compound; symmetry; case; functional; remark; result
Ca2RuNbO6; I4/m; -; SevenNet-l3i5 (machine-learned potential); without LO-TO splitting; highest zone-center phonon frequency 752 cm⁻¹
tetragonal In1 La1 O4 Pd1; I4mm, No. 107; P = 4 GPa; GGA-PBE; -; volume 13.4 Å³ per atom